According to RPBE, Ag diffusion along the coincidence interface of Cu(111) with Ta-terminated trigonal Ta2N(0001) (near-coincidence 13:9 cell, rotated through 13.9°, Ta2N layer under -1.2% and -1.2% in-plane strain) (remark: the same calculation in r2SCAN missed its lab check; an idealized interface) has an energy penalty for substitutional occupancy by Ag relative to its most stable state there of 0.00 eV and a relative stability of the Ag_Cu–V_Cu pair (energy above the most stable Ag state there) of 0.32 eV.